{"formula": "bare Si(100)-p(2×2) surface with asymmetric dimers", "case": "one impact of a neutral 5 eV F atom, incident along the normal, on a line that passes 1.79 Å from Si at the top and 0.84 Å from Si 1.4 Å below the top, slab at 0 K", "xc": "RPBE on r²SCAN geometries", "remark": "not checked against measurements; one trajectory, not a mean", "lasting energy change (of the relaxed slab holding the F and whatever left it, at rest, over the untouched slab and the free projectile) [eV]": -0.44}